Within a collision-limit estimate on r2SCAN-D4//PBE0-D3(BJ), the gas-phase reaction SF → S + F (remark: not checked against measurements) is found to have a common logarithm of an upper bound on the high-pressure-limit rate constant in s⁻¹ at 200 °C of -24.2, a common logarithm of an upper bound on the high-pressure-limit rate constant in s⁻¹ at 300 °C of -17.3 and a common logarithm of an upper bound on the high-pressure-limit rate constant in s⁻¹ at 400 °C of -12.4. Within a collision-limit estimate on PBE0-D3(BJ), the gas-phase reaction MoCpH(CO)3 → MoCp(CO)3 + H (remark: not checked against measurements) is found to have a common logarithm of an upper bound on the high-pressure-limit rate constant in s⁻¹ at 200 °C of -13.9, a common logarithm of an upper bound on the high-pressure-limit rate constant in s⁻¹ at 300 °C of -8.6 and a common logarithm of an upper bound on the high-pressure-limit rate constant in s⁻¹ at 400 °C of -4.9. Within a collision-limit estimate on ωB97M-V//PBE0-D3(BJ), the gas-phase reaction SbBr3 → SbBr2 + Br (remark: not checked against measurements) is found to have a common logarithm of an upper bound on the high-pressure-limit rate constant in s⁻¹ at 200 °C of -11.2, a common logarithm of an upper bound on the high-pressure-limit rate constant in s⁻¹ at 300 °C of -6.2 and a common logarithm of an upper bound on the high-pressure-limit rate constant in s⁻¹ at 400 °C of -2.8. the gas-phase reaction [Mg(acac)2]2 → 2 Mg(acac)2 (acac: acetylacetonato) was studied in a collision-limit estimate on r2SCAN-D4//PBE0-D3(BJ) (remark: not checked against measurements), where its common logarithm of an upper bound on the high-pressure-limit rate constant in s⁻¹ at 200 °C equals 5.6, its common logarithm of an upper bound on the high-pressure-limit rate constant in s⁻¹ at 300 °C equals 8.0 and its common logarithm of an upper bound on the high-pressure-limit rate constant in s⁻¹ at 400 °C equals 9.7. Within a collision-limit estimate on r2SCAN-D4//PBE0-D3(BJ), the gas-phase reaction Ni(CO)3(OH2) → Ni(CO)3 + H2O (remark: not checked against measurements) is found to have a common logarithm of an upper bound on the high-pressure-limit rate constant in s⁻¹ at 200 °C of 12.1 and a common logarithm of an upper bound on the high-pressure-limit rate constant in s⁻¹ at 300 °C of 12.8. the gas-phase reaction TeMe(NHtBu) → TeMe + NHtBu was studied in a collision-limit estimate on ωB97M(2)//PBE0-D3(BJ) (remark: not checked against measurements; spin-orbit coupling is treated only roughly), where its common logarithm of an upper bound on the high-pressure-limit rate constant in s⁻¹ at 200 °C equals -4.1, its common logarithm of an upper bound on the high-pressure-limit rate constant in s⁻¹ at 300 °C equals -0.1 and its common logarithm of an upper bound on the high-pressure-limit rate constant in s⁻¹ at 400 °C equals 2.8. Within a collision-limit estimate on ωB97M-V//PBE0-D3(BJ), the gas-phase reaction Ni(dmamp)2 → Ni(dmamp) + dmamp (dmamp: 1-dimethylamino-2-methyl-2-propoxo) (remark: not checked against measurements; a ground state's spin is unsure) is found to have a common logarithm of an upper bound on the high-pressure-limit rate constant in s⁻¹ at 200 °C of -25.8, a common logarithm of an upper bound on the high-pressure-limit rate constant in s⁻¹ at 300 °C of -17.3 and a common logarithm of an upper bound on the high-pressure-limit rate constant in s⁻¹ at 400 °C of -11.3. Within a collision-limit estimate on CCSD(T)//PBE0-D3(BJ), the gas-phase reaction WCl3(OH)3 → WCl3(OH)2 + OH (remark: not checked against measurements) is found to have a common logarithm of an upper bound on the high-pressure-limit rate constant in s⁻¹ at 200 °C of -13.9, a common logarithm of an upper bound on the high-pressure-limit rate constant in s⁻¹ at 300 °C of -8.2 and a common logarithm of an upper bound on the high-pressure-limit rate constant in s⁻¹ at 400 °C of -4.3. the gas-phase reaction MoCl5(OiPr) → MoCl5 + OiPr was studied in a collision-limit estimate on ωB97M-V//PBE0-D3(BJ) (remark: not checked against measurements; unsure, as CCSD(T) disagrees), where its common logarithm of an upper bound on the high-pressure-limit rate constant in s⁻¹ at 200 °C equals 0.8, its common logarithm of an upper bound on the high-pressure-limit rate constant in s⁻¹ at 300 °C equals 4.1 and its common logarithm of an upper bound on the high-pressure-limit rate constant in s⁻¹ at 400 °C equals 6.4. the gas-phase reaction SiH2Cl2 → SiH2Cl + Cl was studied in a collision-limit estimate on r2SCAN-D4//PBE0-D3(BJ) (remark: not checked against measurements), where its common logarithm of an upper bound on the high-pressure-limit rate constant in s⁻¹ at 200 °C equals -32.4, its common logarithm of an upper bound on the high-pressure-limit rate constant in s⁻¹ at 300 °C equals -23.8 and its common logarithm of an upper bound on the high-pressure-limit rate constant in s⁻¹ at 400 °C equals -17.7. Within a collision-limit estimate on ωB97M-V//PBE0-D3(BJ), the gas-phase reaction Cu(nacnac) → Cu + nacnac (nacnac: N,N'-dimethyl-2,4-pentanediiminato) (remark: not checked against measurements) is found to have a common logarithm of an upper bound on the high-pressure-limit rate constant in s⁻¹ at 200 °C of -19.6, a common logarithm of an upper bound on the high-pressure-limit rate constant in s⁻¹ at 300 °C of -13.1 and a common logarithm of an upper bound on the high-pressure-limit rate constant in s⁻¹ at 400 °C of -8.5. the gas-phase reaction NbCl5(SMe2) → NbCl5 + Me2S was studied in a collision-limit estimate on CCSD(T)//PBE0-D3(BJ) (remark: not checked against measurements), where its common logarithm of an upper bound on the high-pressure-limit rate constant in s⁻¹ at 200 °C equals 8.7, its common logarithm of an upper bound on the high-pressure-limit rate constant in s⁻¹ at 300 °C equals 10.3 and its common logarithm of an upper bound on the high-pressure-limit rate constant in s⁻¹ at 400 °C equals 11.5. the gas-phase reaction GaCl(OH)2 → GaCl(OH) + OH was studied in a collision-limit estimate on PBE0-D3(BJ) (remark: not checked against measurements), where its common logarithm of an upper bound on the high-pressure-limit rate constant in s⁻¹ at 200 °C equals -26.2, its common logarithm of an upper bound on the high-pressure-limit rate constant in s⁻¹ at 300 °C equals -18.4 and its common logarithm of an upper bound on the high-pressure-limit rate constant in s⁻¹ at 400 °C equals -13.0. Within a collision-limit estimate on CCSD(T)//PBE0-D3(BJ), the gas-phase reaction TaMeCl4 → TaCl4 + Me (remark: not checked against measurements) is found to have a common logarithm of an upper bound on the high-pressure-limit rate constant in s⁻¹ at 200 °C of -6.6, a common logarithm of an upper bound on the high-pressure-limit rate constant in s⁻¹ at 300 °C of -2.3 and a common logarithm of an upper bound on the high-pressure-limit rate constant in s⁻¹ at 400 °C of 0.7. the gas-phase reaction Sb(NHtBu)3 → Sb(NHtBu)2 + NHtBu was studied in a collision-limit estimate on PBE0-D3(BJ) (remark: not checked against measurements), where its common logarithm of an upper bound on the high-pressure-limit rate constant in s⁻¹ at 200 °C equals -6.5, its common logarithm of an upper bound on the high-pressure-limit rate constant in s⁻¹ at 300 °C equals -1.7 and its common logarithm of an upper bound on the high-pressure-limit rate constant in s⁻¹ at 400 °C equals 1.7. Within a collision-limit estimate on PBE0-D3(BJ), the gas-phase reaction B2H6 → 2 BH3 (remark: not checked against measurements) is found to have a common logarithm of an upper bound on the high-pressure-limit rate constant in s⁻¹ at 200 °C of -3.7, a common logarithm of an upper bound on the high-pressure-limit rate constant in s⁻¹ at 300 °C of 0.0 and a common logarithm of an upper bound on the high-pressure-limit rate constant in s⁻¹ at 400 °C of 2.6. the gas-phase reaction MoO2(OH)2 → MoO2(OH) + OH was studied in a collision-limit estimate on CCSD(T)//PBE0-D3(BJ) (remark: not checked against measurements), where its common logarithm of an upper bound on the high-pressure-limit rate constant in s⁻¹ at 200 °C equals -30.4, its common logarithm of an upper bound on the high-pressure-limit rate constant in s⁻¹ at 300 °C equals -21.9 and its common logarithm of an upper bound on the high-pressure-limit rate constant in s⁻¹ at 400 °C equals -15.9. the gas-phase reaction CuCp(PF3) → CuCp + PF3 was studied in a collision-limit estimate on CCSD(T)//PBE0-D3(BJ) (remark: not checked against measurements), where its common logarithm of an upper bound on the high-pressure-limit rate constant in s⁻¹ at 200 °C equals -2.5, its common logarithm of an upper bound on the high-pressure-limit rate constant in s⁻¹ at 300 °C equals 1.3 and its common logarithm of an upper bound on the high-pressure-limit rate constant in s⁻¹ at 400 °C equals 3.9. the gas-phase reaction SnH(NMe2)3 → SnH(NMe2)2 + NMe2 was studied in a collision-limit estimate on PBE0-D3(BJ) (remark: not checked against measurements), where its common logarithm of an upper bound on the high-pressure-limit rate constant in s⁻¹ at 200 °C equals -4.4, its common logarithm of an upper bound on the high-pressure-limit rate constant in s⁻¹ at 300 °C equals -0.1 and its common logarithm of an upper bound on the high-pressure-limit rate constant in s⁻¹ at 400 °C equals 3.0. Within a collision-limit estimate on ωB97M-V//PBE0-D3(BJ), the gas-phase reaction SeHPh → SeH + Ph (remark: not checked against measurements) is found to have a common logarithm of an upper bound on the high-pressure-limit rate constant in s⁻¹ at 200 °C of -16.6, a common logarithm of an upper bound on the high-pressure-limit rate constant in s⁻¹ at 300 °C of -10.7 and a common logarithm of an upper bound on the high-pressure-limit rate constant in s⁻¹ at 400 °C of -6.5. the gas-phase reaction Cr(hfac)3 → Cr(hfac)2 + hfac (hfac: hexafluoroacetylacetonato) was studied in a collision-limit estimate on r2SCAN-D4//PBE0-D3(BJ) (remark: not checked against measurements), where its common logarithm of an upper bound on the high-pressure-limit rate constant in s⁻¹ at 200 °C equals -18.1, its common logarithm of an upper bound on the high-pressure-limit rate constant in s⁻¹ at 300 °C equals -11.1 and its common logarithm of an upper bound on the high-pressure-limit rate constant in s⁻¹ at 400 °C equals -6.1. Within a collision-limit estimate on ωB97M(2)//PBE0-D3(BJ), the gas-phase reaction Co(iPr-amd)3 → Co(iPr-amd)2 + iPr-amd (iPr-amd: N,N'-diisopropylacetamidinato) (remark: not checked against measurements; the functionals disagree widely; far from the other functionals) is found to have a common logarithm of an upper bound on the high-pressure-limit rate constant in s⁻¹ at 200 °C of -1.5, a common logarithm of an upper bound on the high-pressure-limit rate constant in s⁻¹ at 300 °C of 3.0 and a common logarithm of an upper bound on the high-pressure-limit rate constant in s⁻¹ at 400 °C of 6.1. Within a collision-limit estimate on ωB97M-V//PBE0-D3(BJ), the gas-phase reaction Se(OH) → Se + OH (remark: not checked against measurements) is found to have a common logarithm of an upper bound on the high-pressure-limit rate constant in s⁻¹ at 200 °C of -14.5, a common logarithm of an upper bound on the high-pressure-limit rate constant in s⁻¹ at 300 °C of -9.2 and a common logarithm of an upper bound on the high-pressure-limit rate constant in s⁻¹ at 400 °C of -5.5. the gas-phase reaction InMe2Ph → InMe2 + Ph was studied in a collision-limit estimate on r2SCAN-D4//PBE0-D3(BJ) (remark: not checked against measurements), where its common logarithm of an upper bound on the high-pressure-limit rate constant in s⁻¹ at 200 °C equals -11.6, its common logarithm of an upper bound on the high-pressure-limit rate constant in s⁻¹ at 300 °C equals -6.2 and its common logarithm of an upper bound on the high-pressure-limit rate constant in s⁻¹ at 400 °C equals -2.4. Within a collision-limit estimate on ωB97M(2)//PBE0-D3(BJ), the gas-phase reaction GeH3(NHMe) → GeH3 + NHMe (remark: not checked against measurements) is found to have a common logarithm of an upper bound on the high-pressure-limit rate constant in s⁻¹ at 200 °C of -17.8, a common logarithm of an upper bound on the high-pressure-limit rate constant in s⁻¹ at 300 °C of -11.5 and a common logarithm of an upper bound on the high-pressure-limit rate constant in s⁻¹ at 400 °C of -7.1. Within a collision-limit estimate on ωB97M(2)//PBE0-D3(BJ), the gas-phase reaction Cr(C2Me2)(CO)5 → Cr(C2Me2)(CO)4 + CO (C2Me2: 2-butyne) (remark: not checked against measurements) is found to have a common logarithm of an upper bound on the high-pressure-limit rate constant in s⁻¹ at 200 °C of 9.4, a common logarithm of an upper bound on the high-pressure-limit rate constant in s⁻¹ at 300 °C of 10.8 and a common logarithm of an upper bound on the high-pressure-limit rate constant in s⁻¹ at 400 °C of 11.7. the gas-phase reaction ZrCl4(NH3) → ZrCl4 + NH3 was studied in a collision-limit estimate on ωB97M-V//PBE0-D3(BJ) (remark: not checked against measurements), where its common logarithm of an upper bound on the high-pressure-limit rate constant in s⁻¹ at 200 °C equals 6.6, its common logarithm of an upper bound on the high-pressure-limit rate constant in s⁻¹ at 300 °C equals 8.4 and its common logarithm of an upper bound on the high-pressure-limit rate constant in s⁻¹ at 400 °C equals 9.6. the gas-phase reaction ZrCl(NMe2)3 → ZrCl(NMe2)2 + NMe2 was studied in a collision-limit estimate on PBE0-D3(BJ) (remark: not checked against measurements), where its common logarithm of an upper bound on the high-pressure-limit rate constant in s⁻¹ at 200 °C equals -19.7, its common logarithm of an upper bound on the high-pressure-limit rate constant in s⁻¹ at 300 °C equals -12.8 and its common logarithm of an upper bound on the high-pressure-limit rate constant in s⁻¹ at 400 °C equals -7.9. Within a collision-limit estimate on r2SCAN-D4//PBE0-D3(BJ), the gas-phase reaction AlCpMe2 → AlCpMe + Me (remark: not checked against measurements) is found to have a common logarithm of an upper bound on the high-pressure-limit rate constant in s⁻¹ at 200 °C of -14.8, a common logarithm of an upper bound on the high-pressure-limit rate constant in s⁻¹ at 300 °C of -9.0 and a common logarithm of an upper bound on the high-pressure-limit rate constant in s⁻¹ at 400 °C of -5.0. Within a collision-limit estimate on ωB97M-V//PBE0-D3(BJ), the gas-phase reaction [MgEt2]2 → 2 MgEt2 (remark: not checked against measurements) is found to have a common logarithm of an upper bound on the high-pressure-limit rate constant in s⁻¹ at 200 °C of 7.1, a common logarithm of an upper bound on the high-pressure-limit rate constant in s⁻¹ at 300 °C of 9.3 and a common logarithm of an upper bound on the high-pressure-limit rate constant in s⁻¹ at 400 °C of 10.7. the gas-phase reaction Ir(Me-amd)(C2H4)2 → Ir(C2H4)2 + Me-amd (Me-amd: N,N'-dimethylacetamidinato) was studied in a collision-limit estimate on ωB97M(2)//PBE0-D3(BJ) (remark: not checked against measurements; far from the other functionals), where its common logarithm of an upper bound on the high-pressure-limit rate constant in s⁻¹ at 200 °C equals -20.3, its common logarithm of an upper bound on the high-pressure-limit rate constant in s⁻¹ at 300 °C equals -13.3 and its common logarithm of an upper bound on the high-pressure-limit rate constant in s⁻¹ at 400 °C equals -8.3. the gas-phase reaction Co(acac)(CO)2 → Co(acac)(CO) + CO (acac: acetylacetonato) was studied in a collision-limit estimate on CCSD(T)//PBE0-D3(BJ) (remark: not checked against measurements; a ground state's spin is unsure; the program warned about an electronic state), where its common logarithm of an upper bound on the high-pressure-limit rate constant in s⁻¹ at 200 °C equals 7.4, its common logarithm of an upper bound on the high-pressure-limit rate constant in s⁻¹ at 300 °C equals 9.2 and its common logarithm of an upper bound on the high-pressure-limit rate constant in s⁻¹ at 400 °C equals 10.4.